{"compound": "HfWO4 (hafnium tungsten oxide)", "space_group": "Pc", "system": "substitutional Cl impurity at the O site (Cl_O) (site 4 of 4), 1 in 16", "method": "r²SCAN", "electronic DOS in a window of about ±0.4 eV centered on the Fermi energy [states/eV per atom]": 0.311}
{"compound": "MgTiCu2", "space_group": "P4/mmm", "system": "(110) surface, 4.4 Å film", "method": "GGA-PBE", "remark": "doubtful", "net spin moment [Bohr magnetons per atom]": 0.00}
{"compound": "rutile MoO2", "space_group": "P42/mnm", "system": "(100) surface, 4.6 Å film", "method": "GGA-PBEsol", "net spin moment [Bohr magnetons per atom]": 0.38}
{"compound": "TiSiC2", "space_group": "P3m1", "system": "neutral C vacancy (next to 3 Si and 1 Ti), under -1.5% of biaxial strain in the (0001) plane (on the ordered crystal's own axes), 32-atom cell, from the pure elements", "method": "AM05", "remark": "doubtful: it includes the strain energy of another functional's geometry", "energy of formation [eV]": 1.78}
{"compound": "ordered PbS0.5Se0.5", "space_group": "P3m1", "method": "PET-MAD-S 1.6 (machine-learned potential)", "elastic constant C44 [GPa]": 30.10, "Poisson's ratio (Voigt–Reuss–Hill average)": 0.109, "polycrystalline longitudinal sound velocity [km s⁻¹]": 2.533, "polycrystalline transverse sound velocity [km s⁻¹]": 1.677, "Debye temperature derived from elastic moduli [K]": 178.7}
{"compound": "ordered Sn0.125Ge0.875", "space_group": "Amm2", "system": "neutral missing Ge atom (v_Ge) (site 3 of 5), 32-atom cell", "method": "GGA-PBE", "electronic DOS in a window of about ±0.4 eV centered on the Fermi energy [states/eV per atom]": 0.185}
{"compound": "silicon carbide", "space_group": "P63/mmc", "system": "neutral antisite Si on the C sublattice (Si_C), 36-atom cell", "method": "SCAN", "electronic DOS in a window of about ±0.4 eV centered on the Fermi energy [states/eV per atom]": 0.104}
{"compound": "GeSSe", "space_group": "P3m1", "system": "substitutional P impurity at the S site (P_S), 1 in 9", "method": "optB88-vdW", "remark": "doubtful: it includes the strain energy of another functional's geometry", "ΔE_sub [eV]": 1.61}
{"compound": "ordered ZrBr3.5Cl0.5", "space_group": "P1", "method": "TPSS", "remark": "doubtful", "CBM effective mass [m_e]": 2.90}
{"compound": "Si3GeSn2", "space_group": "P3m1", "system": "neutral antisite Si on the Ge sublattice (Si_Ge), 24-atom cell", "method": "DFT-LDA", "electronic DOS in a window of about ±0.4 eV centered on the Fermi energy [states/eV per atom]": 0.101}
{"compound": "HfNbCN", "space_group": "R3m", "system": "neutral Hf vacancy, 28-atom cell", "method": "rev-vdW-DF2", "electronic DOS in a window of about ±0.4 eV centered on the Fermi energy [states/eV per atom]": 0.268}
{"compound": "Cd3ZnTe3Se", "space_group": "R3m", "method": "GGA-PBEsol", "CBM effective mass [m_e]": 0.06}